Simulation summary

ωB97M-V/SMD//B3LYP-D4 run on second transition state in the aqueous cleavage of the Si-N bond of Si(NH2)3-NHSiH3 (a cluster model of silicon nitride) by two HF, 3 further explicit waters, etchant at 1 mol/L, its parts already together, associative path; at this point: 2 H transfers finished: Si-N Wiberg bond order (bond to the leaving group) = 0.77, intrinsic atomic orbital charge on the central Si = 1.77 e, intrinsic atomic orbital charge on the leaving N = -1.18 e
ωB97M-V/SMD//B3LYP-D4 run on third intermediate in the aqueous cleavage of the Si-N bond of Si(OH)F2-NHSiH3 (a cluster model of silicon nitride) by F⁻, 3 further explicit waters, etchant at 1 mol/L, associative path; at this point: adduct finished: Si-N Wiberg bond order (bond to the leaving group) = 0.37, intrinsic atomic orbital charge on the central Si = 1.92 e, intrinsic atomic orbital charge on the leaving N = -0.93 e
ωB97M-V/SMD//B3LYP-D4 run on fourth transition state in the aqueous cleavage of the Si-N bond of Si(NH2)2F-NHSiH3 (a cluster model of silicon nitride) by acid hydrolysis with H3O⁺, 3 further explicit waters, etchant at 1 mol/L, associative path; at this point: Si-O forms finished: Si-N Wiberg bond order (bond to the leaving group) = 0.76, intrinsic atomic orbital charge on the central Si = 1.86 e, intrinsic atomic orbital charge on the leaving N = -1.21 e, Si-O Wiberg bond order (forming bond) = 0.06
ωB97M-V/SMD//B3LYP-D4 run on the second transition state in the aqueous cleavage of the Si-N bond of Si(NH2)(OH)2-N(SiH3)2 (a cluster model of silicon nitride) by water, 3 further explicit waters, in pure water, associative path; at this point: H transfer finished: Si-N Wiberg bond order (bond to the leaving group) = 0.46, intrinsic atomic orbital charge on the central Si = 1.83 e, intrinsic atomic orbital charge on the leaving N = -1.18 e
ωB97M-V/SMD//B3LYP-D4 run on the second transition state in the aqueous cleavage of the Si-N bond of Si(NHSiH3)(OSiH3)(OH)-NHSiH3 (a cluster model of silicon oxynitride) by H3PO4, 3 further explicit waters, etchant at 1 mol/L, associative path; at this point: Si-N breaks finished: Si-N Wiberg bond order (bond to the leaving group) = 0.16, intrinsic atomic orbital charge on the central Si = 1.84 e, intrinsic atomic orbital charge on the leaving N = -0.98 e
ωB97M-V/SMD//B3LYP-D4 run on fifth transition state in the aqueous cleavage of the Si-N bond of SiF3-NH2 (a cluster model of silicon nitride) by OH⁻, 3 further explicit waters, etchant at 1 mol/L, associative path; at this point: Si-N breaks finished: Si-N Wiberg bond order (bond to the leaving group) = 0.09, intrinsic atomic orbital charge on the central Si = 2.02 e, intrinsic atomic orbital charge on the leaving N = -0.85 e
ωB97M-V/SMD//B3LYP-D4 run on the fourth transition state in the aqueous cleavage of the Si-N bond of Si(NH2)2(OH)-NHSiH3 (a cluster model of silicon nitride) by water (helped by ethylenediamine), 3 further explicit waters, etchant at 1 mol/L, associative path; at this point: Si-N breaks finished: Si-N Wiberg bond order (bond to the leaving group) = 0.19, intrinsic atomic orbital charge on the central Si = 1.76 e, intrinsic atomic orbital charge on the leaving N = -0.99 e
ωB97M-V/SMD//B3LYP-D4 run on first intermediate in the aqueous cleavage of the Si-N bond of Si(NH2)3-NHSi(CH3)3 (a cluster model of SiCN) by acid hydrolysis with H3O⁺, 3 further explicit waters, etchant at 1 mol/L, associative path; at this point: adduct finished: Si-N Wiberg bond order (bond to the leaving group) = 0.72, intrinsic atomic orbital charge on the central Si = 1.71 e, intrinsic atomic orbital charge on the leaving N = -1.16 e, Si-O Wiberg bond order (new bond) = 0.39